{"compound": "gas-phase ion-pair formation e⁻ + Y(NH2)(NMe2)2 → Y(NMe2)2⁺ + NH2⁻ + e⁻", "method": "CCSD(T)//ωB97X-D3(BJ)", "remark": "not checked against measurements", "0 K thermochemical threshold energy [eV]": 8.65}
{"compound": "C2H4⁺ + Mo(CO)3 + 2e⁻ fragmentation channel of gas-phase Mo(C2H4)(CO)3 under electron impact", "method": "CCSD(T)//ωB97X-D3(BJ)", "remark": "not checked against measurements", "0 K thermochemical threshold energy [eV]": 11.72}
{"compound": "gas-phase ion-pair formation e⁻ + YEt2(OH) → YEt(OH)⁺ (rearranged) + C2H5⁻ + e⁻", "method": "ωB97M-V//ωB97X-D3(BJ)", "remark": "not checked against measurements", "0 K thermochemical threshold energy [eV]": 8.26}
{"compound": "gas-phase dissociative ionization e⁻ + NbF4(NEtMe) → NbF4 + NEtMe⁺ (rearranged) + 2 e⁻", "method": "PBE0-D3(BJ)//ωB97X-D3(BJ)", "remark": "not checked against measurements", "0 K thermochemical threshold energy [eV]": 8.25}